* La4Zn3Bi8 intermetallic [I-42m]: r2SCAN a* minus b* in the CIE L*a*b* colour space 3.4
* ScTiNi2Sn2 intermetallic [R3m]: r2SCAN a* minus b* in the CIE L*a*b* colour space -2.9
* lanthanum bismuth telluride La3BiTe2 [Cmmm]: r2SCAN a* minus b* in the CIE L*a*b* colour space 3.6
* barium zirconium niobium oxide Ba4ZrNb9O18 [I4/mmm]: r2SCAN a* minus b* in the CIE L*a*b* colour space -14.5
* Mg9Ag11In4 intermetallic [Cmmm]: r2SCAN a* minus b* in the CIE L*a*b* colour space -0.5
* Mn6Fe7 [I4/mmm]: r2SCAN a* minus b* in the CIE L*a*b* colour space 3.1
* CoGa4Al intermetallic [I4/mcm]: r2SCAN a* minus b* in the CIE L*a*b* colour space -1.7
* lithium copper germanide LiCu3Ge [P21/m]: r2SCAN a* minus b* in the CIE L*a*b* colour space -0.1
* Pd3Ag5 intermetallic [Cmmm]: r2SCAN+rVV10 a* minus b* in the CIE L*a*b* colour space -3.2
* Sc3GeS2 [Immm]: r2SCAN+rVV10 a* minus b* in the CIE L*a*b* colour space -3.6
* erbium iron silicide ErFeSi [P4/nmm]: r2SCAN a* minus b* in the CIE L*a*b* colour space -0.2
* scandium gallium sulfide Sc2Ga2S [R-3m]: r2SCAN a* minus b* in the CIE L*a*b* colour space -11.3
* Cu7Ge3 [C2/m]: r2SCAN a* minus b* in the CIE L*a*b* colour space -5.6
* TiCuSn [P63mc]: r2SCAN+rVV10 a* minus b* in the CIE L*a*b* colour space 5.7
* silver bismuth copper selenide Ag2BiCuSe4 [I-4], wavelength: 633, thickness: 10: PBEsol a* minus b* in the CIE L*a*b* colour space -9.0
* yttrium zirconium silicide Y2Zr3Si4 [P21/c]: r2SCAN a* minus b* in the CIE L*a*b* colour space -1.6
* La3GeN [Pm-3m]: r2SCAN a* minus b* in the CIE L*a*b* colour space -12.1
* zirconium aluminum germanide Zr4AlGe [I422]: r2SCAN a* minus b* in the CIE L*a*b* colour space 1.9